Formula; System; Method; Remark; Quadrupole coupling C_Q of ⁷¹Ga [MHz]
non-crystalline Ga-Zn oxide of metal composition Ga:Zn = 5:1; "Ga atom (bonded to 5 O; to 4 O without the defect; 3.77 Å from the defect) at an O vacancy (charge 0; the missing O was bonded to 2 Ga and 1 Zn; nearest metals Ga at 1.3 Å, Zn at 1.8 Å, Ga at 2.4 Å, Ga at 2.9 Å and Zn at 3.5 Å)"; HSE06 on r2SCAN geometries; "such values missed their lab check; a learned potential made the glass"; 14.5
non-crystalline In-Ga oxide of metal composition In:Ga = 1:5; "Ga atom (bonded to 4 O; 2.57 Å from the defect) at interstitial H (charge -1; as a hydroxyl; nearest metals Ga at 2.6 Å, Ga at 2.6 Å, Ga at 2.8 Å, Ga at 2.8 Å and In at 3.0 Å)"; HSE06 on r2SCAN geometries; "such values missed their lab check; a learned potential made the glass; the structure isn't a minimum in HSE06; metals trap two of the electrons, and in HSE06 such forms are almost never as stable as charge +1; includes a lasting rearrangement of the glass"; 16.4
non-crystalline Ga-Zn oxide of metal composition Ga:Zn = 2:1; "Ga atom (bonded to 6 O; 3.76 Å from the defect) at an O vacancy (charge +2; the missing O was bonded to 2 Ga and 2 Zn; nearest metals Ga at 2.2 Å, Zn at 2.4 Å, Ga at 2.4 Å, Zn at 2.7 Å and Zn at 2.8 Å)"; HSE06 on r2SCAN geometries; "such values missed their lab check; a learned potential made the glass"; 13.3